compound, symmetry, theory, remark, energy of formation [eV per atom], experiment
Nb2Ta, No. 65, r2SCAN, -, 0.00, -
Cu2Ag4Fr2Te3S, No. 8, HSE06, doubtful: it relaxed to a cell whose proportions differ from the given one's by over 8%, -0.49, -
BiMg2Rb2As, No. 74, optB88-vdW, doubtful: it includes the strain energy of another functional's geometry, -0.70, -
Hf2SnN4, Cmcm, WC, doubtful: it includes the strain energy of another functional's geometry, -0.96, -
VTi2CN2, No. 139, r2SCAN, -, -1.49, -
Bi2Au2AgK2Fr, No. 12, HSE06, -, -0.40, -
VMo4, C2/m, PET-OMat-S (machine-learned potential), -, -0.07, -
ZnZr6Sb2, No. 189, MACE-MPA-0 (machine-learned potential), -, -0.51, -
AgPdLa2Ge2, No. 187, r2SCAN, -, -0.86, -
MnTi2S6, No. 12, r2SCAN, doubtful: it includes the strain energy of another functional's geometry, -1.27, -
Ge5S2Se2Te, No. 160, PET-OMat-S (machine-learned potential), -, -0.18, -
Mo4V5, No. 139, MACE-MPA-0 (machine-learned potential), -, -0.10, -
NiAlP, F-43m, LDA, doubtful: it includes the strain energy of another functional's geometry, -0.61, -
SrCaNiZn, R3m, MACE-MPA-0 (machine-learned potential), -, -0.20, -
Hf2ZrNi2Pd2As4, Fmm2, optB88-vdW, doubtful: it includes the strain energy of another functional's geometry, -0.63, -
YErNi6Si4, P6/mmm, PBEsol, not the ground state, -0.77, -
Al3Zn6Au2AgLa12, No. 5, HSE06, doubtful: it includes the strain energy of another functional's geometry, -0.43, -
Nb3Ti2N5, No. 139, LDA, doubtful: it includes the strain energy of another functional's geometry, -1.94, -
calcium nitride, No. 12, PBEsol+D3(BJ), doubtful: it includes the strain energy of another functional's geometry, -1.23, Ca3N2 (Ia-3): formation enthalpy = -0.883 eV/atom (298 K)
Al3RhRu3Ti, No. 99, r²SCAN-L, doubtful: it includes the strain energy of another functional's geometry, -0.80, -
Li4BaAs2, R-3m, LAK, doubtful: it includes the strain energy of another functional's geometry, -0.89, -
Co3UScGe, No. 186, PBEsol, -, -0.41, -
YLuH2O2S2, Pm, PBEsol, -, -2.11, -
Cu4Sr3BaO6, No. 1, MACE-MPA-0+D3(BJ) (machine-learned potential), -, -1.80, -